Task: estimate the HSE result for zinc-blende MgS.
Answer: theoretical band gap 4.5 eV

Task: estimate the r²SCAN result for MnCu₂Te₃ (P2₁/m).
Answer: theoretical band gap 0.0 eV

Q: What does HSE give for InSb3Se6 (R3m)?
A: The theoretical band gap is 0.5 eV.

Task: estimate the HSE result for Er₄O₄S₃ (Amm2) (remark: 4f levels left out).
Answer: theoretical band gap 3.0 eV

Q: What does r²SCAN give for Pt7SnGe2 (I4/mmm)?
A: The theoretical band gap is 0.0 eV.

In the lab, FeAsS (P21/c) shows a band gap of 0.78 eV.
Task: estimate the HSE result for FeAsS (P2₁/c).
Answer: theoretical band gap 1.3 eV

Task: estimate the DD-RSH-CAM with spin-orbit coupling result for Ag2ZnSnS4 (I-42m).
Answer: theoretical band gap 1.8 eV

Task: estimate the HSE result for MgCd2ZnO4 (Imma).
Answer: theoretical band gap 1.9 eV